According to HSE06//r2SCAN+rVV10, AlN(10-10), with one F on each top Al and one H on each top N, after adsorbing 4.3 HF per nm² (0.93 nm² slab cell) (remark: a rebuilt layer, which a real surface needn't reach) has a vacuum level shift relative to the unmodified surface, referenced to the electrostatic potential deep in the slab of -0.83 eV.
According to r2SCAN, N-vacancy defect near the interface of an amorphous Al$_{2}$O$_{3}$ film on amorphous Si$_{3}$N$_{4}$ (0.3 Å into the amorphous Si3N4 from interface 1, total charge +2, reaction: H in the N vacancy → the vacancy + H on a nearby anion) (remark: one path at one site in one model; only H's modes are counted; not checked against measurements) has a ΔE$_{ZPE}$‡ (forward, H) of -0.088 eV, a change in forward barrier height due to zero-point energy, deuterated of -0.062 eV, a change in reverse barrier height due to zero-point energy, H case of -0.156 eV, a zero-point energy correction to the reverse barrier for deuterium of -0.110 eV, a ZPE correction to ΔE$_{rxn}$ with ordinary hydrogen (protium) of 0.068 eV and a ZPE correction to ΔE$_{rxn}$ with D in place of H of 0.048 eV.
At the optB88-vdW//r2SCAN+rVV10 level, the reaction C5H7O2* + H* → Hacac at a full inhibitor layer of acetylacetone (enol) (bound by Hacac + OH* → C5H7O2* + H2O; 2.0 per nm²) on amorphous TiO2 with 4.1 OH per nm² (1.46 nm² cell) (remark: r2SCAN+rVV10 missed its lab check on layers' densities and losses; a higher saddle may lie on the way; one patch of a glass that a learned potential made) shows a reaction barrier of 0.34 eV.
According to optB88-vdW//rev-vdW-DF2, adsorbed C atom on IrAl(110) with mixed Al–Ir termination (remark: the same calculation in rev-vdW-DF2 missed its lab check) has a formation energy ΔE$_{f}$ with respect to gaseous CH$_{4}$ and H$_{2}$ of 2.44 eV.
At the r2SCAN+rVV10//rev-vdW-DF2 level, an atomic Br adlayer on the Sc/Si-terminated ScSi(010) surface (c < a < b) (slab cell with a surface area of 1.16 nm²) (remark: not checked against measurements; the program warned about an electronic state) shows a mean formation energy per adsorbate at 7.7 per nm², against Br$_{2}$(g) of -2.70 eV and a mean formation energy per adsorbate at 8.6 per nm², against Br$_{2}$(g) of -2.50 eV.
According to r2SCAN, Cl substituting for Si at the (211) twin boundary in C11b MoSi2 (most stable site, one solute atom per 0.85 nm²) has a solute-to-nearest-Mo distance for the Cl solute of 2.44 Å, a solute-to-nearest-Si distance for the Cl solute of 2.65 Å, a Q$_{Bader}$(Cl solute) of -0.67 e and a Voronoi volume of the Cl solute of 16.0 Å^3.
At the r2SCAN+rVV10 + transition-state theory with a kT/h prefactor level, near-interfacial oxygen vacancy in the GeO$_{2}$/Ge(001) system (0.6 Å into the amorphous GeO2 from interface 1, total charge 0, reaction: Ge-Ge + HF → Ge-F + H-Ge) (remark: one path at one site in one model; the bonds that change differ from those named; may include a change elsewhere in the stack; the products have a lower arrangement; not checked against measurements) shows a log10 of the backward rate constant in s⁻¹, including ZPE correction, at 125 °C of -7.8 and a log10 of the backward rate constant in s⁻¹, including ZPE correction, at 400 °C of 0.9.
At the r2SCAN on r2SCAN+rVV10 geometries level, a surface O atom (bonded to 3 Ir, and to Hf of the adsorbate; 0.1 Å above the adsorbate-free surface's top heavy atom) beside intact adsorbed Hf(NMe2)4 on Ir(111)-(2×2)-O (θ = 1/4, fcc sites) (adsorbate coverage of 0.98 per nm²) shows an initial-state Bader charge of O (no core hole) of -0.98 e and a final-state Bader charge of O, including the core-hole charge of -0.71 e.